Simulation summary

NiSn₂ in Fm3̄m by Eliashberg theory (on r²SCAN's linear response, with PBEsol's spin-orbit correction) -> Sommerfeld coefficient γ in r2SCAN, with any correction for spin-orbit coupling 3.29 mJ/(mol K²), superconducting temperature by anisotropic Eliashberg theory in r2SCAN, with any correction for spin-orbit coupling 0.0 K, electron-phonon coupling λ 0.26, superconducting temperature by isotropic Eliashberg theory 0.0 K, product of λ and the phonons' mean square energy in r2SCAN, with any correction for spin-orbit coupling 63 meV², logarithmic mean energy of the phonons that couple in r2SCAN, with any correction for spin-orbit coupling 13.3 meV
LaY₃Rh₃PtSbTe₃ in Amm2, temperature: 600, bands: hse06, carriers: holes, doping: 19 by perturbation theory (r²SCAN) -> electronic permittivity, as AMSET was given it 16.8
K₂CuVSe₂S₂ in C2/c by r2SCAN -> shear modulus 11 GPa, Young's modulus 29 GPa
GaRh3O6 in R3 by r2SCAN -> calculated band gap 1.44 eV
ordered MnCoSb₀.₂₅As₀.₇₅ in P4̄3m by r2SCAN -> density 7.50 g/cm³, energy above competing phases 89 meV/atom, cohesive energy 3.79 eV/atom, states at Fermi level 0.54 per eV per atom
Li₂Sn₂Te₃ in R3̄m, (0001) facet by r²SCAN+rVV10 -> surface energy 0.35 J/m2
Li₂Ge₄S₉ in Imm2 by r²SCAN+D4 -> calculated band gap 1.56 eV
LuAgMgTe3 in R3m, temperature: 300 by PBEsol -> lattice thermal conductivity in its best direction at 300 K by the Boltzmann equation in PBEsol 1.17 W/(m K), mean lattice thermal conductivity with one isotope of each element at 300 K by the Boltzmann equation in PBEsol 1.07 W/(m K), share of the heat-carrying phonons' scattering that is by four-phonon collisions at 300 K by the Boltzmann equation in PBEsol 33.4 %, free path beyond which half of the heat is carried at 300 K by the Boltzmann equation in PBEsol 36.2 nm, lattice thermal conductivity along a at 300 K by the Boltzmann equation in PBEsol 1.17 W/(m K), lattice thermal conductivity along b at 300 K by the Boltzmann equation in PBEsol 1.17 W/(m K)